crystal  system  method  remark  result
OH-terminated α-cristobalite SiO₂(101) bearing 4.9 single Si–OH groups per square nanometer  C atom (in a molecule with no bond to the surface; bonded to 2 H and 2 C; one of 2 alike) of intact adsorbed BuNH2, adsorbed at an areal density of 0.61/nm²  r2SCAN ΔSCF on r2SCAN+rVV10 geometries  not checked against measurements  core-level C 1s binding-energy shift (relative to C bonded to 2 H and 2 C in gaseous BuNH2, 1.52 and 1.52 Å from its heavy neighbours) -0.35 eV; initial-state part of the C 1s shift (relative to C bonded to 2 H and 2 C in gaseous BuNH2, 1.52 and 1.52 Å from its heavy neighbours) 0.31 eV; final-state (screening) part of the C 1s shift (relative to C bonded to 2 H and 2 C in gaseous BuNH2, 1.52 and 1.52 Å from its heavy neighbours) -0.66 eV
(2×1)-reconstructed Si(100) carrying one F on every dimer atom  etch step (*Si)2(*SiF)Si• + HBr(g) → (*Si)2(*SiF)SiBr + H(g) (the dangling bond taking Br from HBr), simulation cell with a 1.18 nm² cross-section parallel to the surface  rev-vdW-DF2//r2SCAN+rVV10  not checked against measurements  E_ads before reaction (negative = bound) -0.27 eV; reaction energy at infinite separation of both reactants and products 0.46 eV; ΔE from separated reactants to adsorbed products, prior to desorption 0.41 eV; product desorption energy 0.05 eV
H interstitial in amorphous InGaZnO₄  168-atom cell, configuration 8  DD-PBE0 + transition-state theory with r2SCAN prefactors  a learned potential made the glass; the activation energy is too high, to judge by measurements; corrected for the glass's own relaxation  common logarithm of the defect's diffusion coefficient in cm² s⁻¹, charge state +1, 100 °C -19.6; common logarithm of the defect's diffusion coefficient in cm² s⁻¹, charge state +1, 200 °C -15.8; common logarithm of the defect's diffusion coefficient in cm² s⁻¹, charge state +1, 300 °C -13.4; common logarithm of the defect's diffusion coefficient in cm² s⁻¹, charge state +1, 400 °C -11.7
Mo(CH₃)Cl/Mo(110)  -  rev-vdW-DF2  -  shortest adsorbate-surface Mo-Mo bond length 2.46 Å; closest C(ads)–Mo(surf) contact 2.40 Å; closest H(ads)–Mo(surf) contact 2.10 Å; closest Cl(ads)–Mo(surf) contact 2.54 Å; intra-adsorbate Mo–C bond length 2.17 Å; length of the longest C-H bond within the adsorbed species 1.14 Å